C12H9FN2O in Cc / r²SCAN+rVV10 / bulk modulus 14 GPa
Sr2Ni3Zn2 in C2/m / r2SCAN / bulk modulus 57 GPa